crystal  space group  method  theoretical HOMO-LUMO gap [eV]  maximum site-projected spin moment [μB]
CuZnP2O7  C2  r2SCANh  2.703  0.789